compound; functional; remark; result
YPd3(110) (Pm-3m) contact to SiO2(01-11) (P3_221); r2SCAN+rVV10 with HSE06 band edges; this method failed a lab check: a barrier's change between two metals on one substrate; "ΦBn 3.11 eV; ΦBp 4.75 eV"
TiSi/Si(110) Schottky contact, with Al segregation; r2SCAN with HSE06 band edges; this method failed its lab check; "ΦBn 0.53 eV; ΦBp 0.59 eV"
YGe/c-BN(001) Schottky contact; r2SCAN with HSE06 band edges; this method failed its lab check; "ΦBn 3.71 eV; ΦBp 2.07 eV"
Ti5Ge3/InGaP2(001) Schottky contact; r2SCAN with HSE06 band edges; "this method failed a lab check: a barrier's change between two contacts on one III–V crystal; this method failed a lab check: a barrier's change between two nitrides or other such compounds on Si or Ge"; "ΦBn 0.79 eV; ΦBp 0.94 eV"
NbRh/AlN(000-1) Schottky contact; r2SCAN with HSE06 band edges; this method failed its lab check; "ΦBn 2.33 eV; ΦBp 3.28 eV"
film of a-Ta0.9Si0.1O2.45 on SiGe; r2SCAN with hybrid band edges; "a learned potential made the glass; this method failed its lab check"; "conduction band offset (insulator relative to the semiconductor) 1.037 eV; valence band offset (hole barrier) 3.871 eV"
Lu3Si5 on AlGaAs2(001); r2SCAN with HSE06 band edges; "this method failed a lab check: a barrier's change between two contacts on one III–V crystal; this method failed a lab check: a barrier's change between two nitrides or other such compounds on Si or Ge"; "ΦBn 0.39 eV; ΦBp 1.35 eV"
Ni2B(101) (I4/mcm) contact to ScN(100) (Fm-3m); r2SCAN+rVV10 with HSE06 band edges; this method failed a lab check: a barrier's change between two metals on one substrate; "ΦBn 0.13 eV; ΦBp 0.79 eV"